Computed values

Formula & Symmetry & Case & Method & Result \\
\hline
SrAg2SiS4 & I222 & N on S's site & DD-RSH-CAM & trap level Et − Ev (0/-1) 0.04 eV; trap depth Ec − Et (0/-1) 2.22 eV \\
cubic barium zirconate & - & hydrogen at an interstitial site (H(i)) & DD-RSH-CAM & trap level Et − Ev (+1/-1) 4.84 eV; trap depth Ec − Et (+1/-1) 0.97 eV \\
ZrPd & Cmcm & (010) surface, ending in Zr over Pd & DFT (r2SCAN) & surface relaxation Δz of the outer Zr atoms (relative to the slab center, outward positive) -0.09 Å \\
InGaZnO4 & P2/m & W on In's site next to Zn on Ga's site, an ordered alloy & hybrid DFT (HSE06) & trap level Et − Ev (+2/+1) 2.36 eV; trap depth Ec − Et (+2/+1) 0.62 eV; trap level Et − Ev (+1/0) 2.90 eV; trap depth Ec − Et (+1/0) 0.08 eV \\
Sr2HfS4 & Pbam, No. 55 & (010) face, terminated by S over Hf, from the bulk band edges & r2SCAN+rVV10 & valence band maximum below the vacuum level 6.2 eV \\
Sr2Sn & Pnma & Y on Sr's site, site 4c at 0.15 0.25 0.57 & hybrid DFT (HSE06) & trap level Et − Ev (+1/0) 0.59 eV; trap depth Ec − Et (+1/0) 0.00 eV \\
ZrS2 (zirconium disulfide) & R-3m, No. 166 & (0001) face, terminated by S over Zr, S and S & r2SCAN+rVV10 & cleavage energy 17.5 meV Å⁻²; isotropic part of the surface stress tensor (positive for tension) 0.0 N/m \\
C16H12MnN2O4 & P-1 & (112) surface, ending in H (out of CH) over O (out of OH2), N, half a plane of C, H, 2 H (out of OH2), C (out of CH) and C & r2SCAN+rVV10 & surface relaxation Δz of the outer H atoms (relative to the slab center, outward positive) 0.47 Å \\